First-principles data

With r²SCAN, we obtain for an In atom (with a share of the trapped electrons; neighbours O at 2.07, 2.09 and 2.21 Å; nearest metal Zn at 2.63 Å; 1.83 Å from the defect) at an O vacancy holding one H (charge -1; as H on metal; the missing O was bonded to 2 In, 1 Ga and 1 Zn; nearest metals Zn at 1.8 Å, In at 1.8 Å, Ga at 1.9 Å, In at 2.7 Å and Ga at 3.3 Å) in amorphous phase of InGaZnO₄ (270 K/ps quench) (remark: not checked against measurements; a learned potential made the glass; it may ionize in a larger cell; metals trap two of the electrons, and in HSE06 such forms are almost never as stable as charge +1; includes a lasting rearrangement of the glass; without the cell's charged background, about 0.2 eV higher per unit of positive charge; with the core hole its sign may differ) an initial-state ΔBE(In 1s) vs. the In mean in the defect-free film of -0.43 eV and an In 1s BE shift (initial state only, same atom, defective minus pristine) of -0.13 eV.